Computed values

Compound & Symmetry & Case & Functional & Remark & Energy of formation [eV] \\
\hline
Ag1 Sr2 Zn1 & P4/mmm, no. 123 & neutral silver vacancy, vs. pure elements, 32 atoms/cell & MACE-MPA-0 (machine-learned potential) & - & 0.7 \\
Mg7ZnO8 & Cm & neutral O vacancy (site 7 of 8), 32-atom cell, from the pure elements & MACE-MPA-0 (machine-learned potential) & - & 6.8 \\
As1 Ga6 In2 Sb7 & Cm, no. 8 & neutral gallium vacancy (site 5 of 6), vs. pure elements, 48 atoms/cell & PET-OMat-S (machine-learned potential) & - & 2.3 \\
Mg4 Zn3 & P6/mmm, no. 191 & neutral magnesium vacancy (14-fold site), Zn-rich environment, 42 atoms per supercell & r2SCAN & doubtful & 0.9 \\
Mo3 Re1 S4 Se4 & Pmm2, no. 25 & neutral antisite selenium on the molybdenum sublattice (site 3 of 3), vs. pure elements, 24 atoms/cell & BEEF-vdW & doubtful: it includes the strain energy of another functional's geometry & 5.8 \\
Cs2LiYI6 & Fm-3m & neutral Cs vacancy, 40-atom cell, from the pure elements & PBEsol & - & 4.2 \\
SrMg8Ir4 & I4/mmm & neutral B interstitial, 52-atom cell, from the pure elements & LAK & doubtful: it includes the strain energy of another functional's geometry & 0.6 \\
ordered Hf₀.₅Zr₀.₅Ni₂ & F4̄3m, no. 216 & neutral antisite hafnium on the zirconium sublattice, vs. pure elements, 24 atoms/cell & PET-OMat-S (machine-learned potential) & - & -0.1 \\